Calculated properties

Q: What does DFT (r2SCAN) give for F-doped In<sub>2</sub>O<sub>3</sub> (Ia-3, 4.17% of O sites substituted, 1.9×10²¹ cm⁻³) (periodically repeated neutral dopants, lattice constants fixed at the undoped r2SCAN values, no SOC) (remark: not checked against measurements)?
A: The valence band edge shift due to doping (lowest split component) is -0.098 eV, the share of the valence-band-edge spectral weight in the lowest split level is 35 %, the shift caused by doping in the second lowest of the levels split from the top of the valence band is -0.021 eV and the second-lowest-sublevel spectral weight of the split valence band edge E<sub>v</sub> is 60 %.

Task: estimate the LAK on r2SCAN geometries result for hexagonal ZnO (P63mc) with S substituting for 6.25% of the O atoms (2.6×10²¹ cm⁻³) (periodically repeated neutral dopants, lattice constants fixed at the undoped r2SCAN values, no SOC) (remark: not checked against measurements).
Answer: valence band edge shift due to doping (lowest split component) -0.155 eV, share of the valence-band-edge spectral weight in the lowest split level 33 %, shift caused by doping in the second lowest of the levels split from the top of the valence band 0.299 eV and second-lowest-sublevel spectral weight of the split valence band edge E<sub>v</sub> 56 %

Task: estimate the LAK on r2SCAN geometries result for ZnO (P63mc) with F on 1.39% of the O sites (5.9×10²⁰ cm⁻³) (periodic array of neutral dopants, at the undoped r2SCAN lattice, no spin-orbit coupling) (remark: not checked against measurements).
Answer: valence band edge shift due to doping (lowest split component) -0.258 eV, share of the valence-band-edge spectral weight in the lowest split level 10 %, shift caused by doping in the second lowest of the levels split from the top of the valence band 0.010 eV and second-lowest-sublevel spectral weight of the split valence band edge E<sub>v</sub> 87 %

Task: estimate the HSE06 on r2SCAN geometries result for In-doped Si<sub>3</sub>Ge (P-4m2, 6.25% of Ge sites substituted, 7.5×10²⁰ cm⁻³) (ordered alloy, periodic dopants in charge state q = 0, undoped lattice parameters from r2SCAN, w/o SOC) (remark: not checked against measurements).
Answer: valence band edge shift due to doping (lowest split component) -0.854 eV, share of the valence-band-edge spectral weight in the lowest split level 8 %, shift caused by doping in the second lowest of the levels split from the top of the valence band 0.201 eV and second-lowest-sublevel spectral weight of the split valence band edge E<sub>v</sub> 90 %